compound  symmetry  case  method  result
V2SnCaO8  C2/m, no. 12  mobile electrons  r2SCAN+SOC  Seebeck coefficient at 300 K (doping 1e+18 per cm³) -714 μV/K; Seebeck coefficient at 300 K (doping 1e+19 per cm³) -515 μV/K; Seebeck coefficient at 300 K (doping 1e+20 per cm³) -319 μV/K; Seebeck coefficient at 300 K (doping 1e+21 per cm³) -134 μV/K
SrAl2SiO3N2  P212121  electrons  HSE06+SOC  Seebeck coefficient at 900 K (doping 1e+18 per cm³) -517 μV/K; Seebeck coefficient at 900 K (doping 1e+19 per cm³) -321 μV/K; Seebeck coefficient at 900 K (doping 1e+20 per cm³) -143 μV/K
Ti2NbC  C2/m  -  DFT (r2SCAN)  highest mode slope 2.9 cm-1/GPa; highest mode Gruneisen parameter 0.71; least Gruneisen parameter of modes from 50 cm-1 0.3; bulk modulus 157 GPa
InMnAg2Se4  I-4, no. 82  -  r2SCAN+rVV10  mean on site force constant (Ag) 59 N/m; mean on site force constant (Mn) 121 N/m; mean on site force constant (In) 126 N/m; mean on site force constant (Se) 111 N/m
topaz (Al2SiO4F2)  -  mobile electrons  HSE06+SOC  highest power factor over relaxation time (300 K) 2.8 ×10¹⁰ W/(m K² s); highest power factor over relaxation time (600 K) 7.8 ×10¹⁰ W/(m K² s); highest power factor over relaxation time (900 K) 14 ×10¹⁰ W/(m K² s)
AuYSrTe3  P21/m, no. 11  mobile electrons  HSE06+SOC  Seebeck coefficient at 300 K (doping 1e+18 per cm³) -385 μV/K; Seebeck coefficient at 300 K (doping 1e+19 per cm³) -196 μV/K; Seebeck coefficient at 300 K (doping 1e+20 per cm³) -63 μV/K
SnCdCu2Te3S  Cm, no. 8  p-type transport  HSE06+SOC  Seebeck coefficient at 900 K (doping 1e+18 per cm³) 100 μV/K; Seebeck coefficient at 900 K (doping 1e+19 per cm³) 413 μV/K; Seebeck coefficient at 900 K (doping 1e+20 per cm³) 247 μV/K; Seebeck coefficient at 900 K (doping 1e+21 per cm³) 110 μV/K
MgNiPt2O6  Cmmm  -  r2SCAN+U  isochoric specific heat at 298 K 0.309 J/(g K)
SnNa4Se4  P-421c, no. 114  T/K = 300  r2SCAN+rVV10  lattice thermal conductivity 0.87 W/(m K); isotopically pure lattice thermal conductivity 0.88 W/(m K); lattice thermal conductivity in 100 nm grains 0.73 W/(m K); lattice thermal diffusivity 0.58 mm²/s; isochoric heat capacity 1.50 MJ/(m³ K); heat capacity weighted anharmonic linewidth percent of frequency 4.2
SrGaAsO  P63mc  holes  HSE06+SOC  Seebeck coefficient at 600 K (doping 1e+18 per cm³) 521 μV/K; Seebeck coefficient at 600 K (doping 1e+19 per cm³) 328 μV/K; Seebeck coefficient at 600 K (doping 1e+20 per cm³) 170 μV/K; Seebeck coefficient at 600 K (doping 1e+21 per cm³) 74 μV/K
HfCa6O8  Fm-3m, no. 225  -  DFT (r2SCAN)  mean longitudinal polar phonon 71 meV
MgAg5SbO6  P-31c, no. 163  -  DFT (r2SCAN)  electronic permittivity 6.65; ionic permittivity 5.34; refractive index 2.58; birefringence 0.015; reflectance below the gap 0.195; electronic polarisability 27.0 Å³ per formula unit